Simulation summary

Q: What does rev-vdW-DF2 give for SiMe3(OH) adsorbed on bare Ru(0001) (coverage 0.99 × 10¹⁴ cm⁻², molecular state) (remark: the same calculation in r2SCAN+rVV10 missed its lab check)?
A: The energy of adsorption, negative when adsorption is favorable is -0.90 eV.

Q: What does PBEsol on rescaled r2SCAN geometries give for an isolated 0.62 nm thick (111) slab of copper (space group Fm-3m) (3-atomic-layer slab, ordered H adsorption on the top side at a coverage of 9 × 10¹⁴ atoms/cm²) (remark: not checked against measurements)?
A: The surface binding energy per adsorbed H atom with respect to ½ H2 (negative if favourable, not ZPE-corrected) is -0.37 eV.

Task: estimate the rev-vdW-DF2 on r2SCAN+rVV10 geometries result for one NO molecule in SiCO glass without hydrogen (carbon content 9 at.%, represented by Si42C10O64) (energetically preferred site in one glass model, centered 3.09 Å from the nearest atom of the unperturbed network, closest approach N–O at 2.87 Å) (remark: not checked against measurements; the glass is a bond-switching model; the search can miss sites where the gas takes an electron or reacts).
Answer: solution energy E_sol (gas-phase reference, negative = bound) -0.33 eV

Task: estimate the r2SCAN+rVV10 result for antipolar orthorhombic (Pbca) Hf0.5Zr0.5O2 with Sn on 6.25% of the cation sites and uncompensated vacancies on 3.12% of the O sites (stress-free, one quasi-random Hf15Zr15Sn2O62 cell).
Answer: unit-cell volume per cation site 33.33 Å³

Task: estimate the LC-ωPBE result for a Si dangling bond (backed by two Si and one O) near the interface of Al2O3 on Si(001) (0.6 Å into the Si from interface 1, the upper (001) face of Si against Al2O3, total charge 0, reaction: Si• + H2O → Si-OH + H) (remark: one path at one site in one model; the released atom ends up bonded, not free; an end point may not be fully relaxed; more than one step, with one saddle converged; not checked against measurements).
Answer: ΔE_TS vs. DB⁰ + H2O(g) 0.52 eV

Q: What does ωB97M-V/SMD//B3LYP-D4 with no outer waters give for [CrO2F3(OH)]2− in water (distorted coordination octahedron, total spin 0)?
A: The E_HOMO is -10.210 eV, the lowest unoccupied MO energy (orbital may be spatially diffuse) is -1.126 eV, the continuum-model energy of solvation is -901.7 kJ/mol and the μ about the COM is 4.35 D.

Q: What does r2SCAN+rVV10 give for a bilayer of MoSSe (Se-Mo-S from the bottom) on WSe2 sliding from AbA BaB to AbA CbC stacking (stacking sequence read from the bottom up, capital letters denote anions, lattice-matched by strain) (remark: not checked against measurements)?
A: The unit cell length a is 3.269 angstrom, the equi-biaxial in-plane strain ε_∥ in WSe2 is -1.04 %, the biaxial strain of the MoSSe (Se-Mo-S from the bottom) layer is 1.03 %, the magnitude of the electrostatic potential step across a lone MoSSe layer on this lattice is 0.732 V, the change in the vacuum-to-vacuum electric potential difference, top minus bottom is 9.3 mV and the switchable 2D polarisation (half the magnitude of the change in vertical dipole per unit area) is 0.041 pC/m.

Q: What does r2SCAN+rVV10 give for the layered hexagonal polymorph of GaN (kept unbuckled) containing 8.33% zinc in its cation sublattice and 8.33% oxygen in its anion sublattice (fully relaxed, single Ga44Zn4N44O4 SQS)?
A: The effective coordination number of oxygen is 3.1 and the mean O bond length is 1.941 angstrom.

Q: What does RPBE give for Co(Al) in rhodium aluminide (space group Pm-3m)?
A: The μ_Co of the defect atom (local, > 0 if aligned with the cell moment) is 1.85 μ_B.

Q: What does ωB97M-V//ωB97X-D3(BJ) give for the gas-phase dissociative ionization e⁻ + Si(NHSiMe3) → Si + NHSiMe3⁺ (rearranged) + 2 e⁻ (remark: not checked against measurements)?
A: The thermochemical threshold at 0 K is 10.22 eV.

Task: estimate the rev-vdW-DF2//r2SCAN+rVV10 result for the reaction Mn(CH3)* + Cl* + CH4(g) → Mn(CH3)2* + HCl(g) at a top Mn atom (originally bonded to 5 Cl) on (10-14)-oriented MnCl2 surface (periodic surface cell, 1.58 nm² in area) (remark: not checked against measurements; a state may be metastable).
Answer: reaction energy of the ligand's uptake 2.52 eV

Task: estimate the r2SCAN-D4/SMD//B3LYP-D4 result for the aqueous cleavage of the Ga-As bond of Ga(OH)2(H2O)-AsH2 (a cluster model of GaAs) by H3PO4 (1 further explicit water, etchant at 1 mol/L, a path on which the metal first binds the new group) (remark: this method missed its lab check; in ωB97M-V/SMD it lies below a neighboring minimum, so is no barrier from that side; includes the metal's uptake of water; the metal may hold too few waters).
Answer: Gibbs energy ΔG of the Ga–As bond-breaking transition state TS3 at 25 °C referenced to infinitely separated reactants -21.2 kJ/mol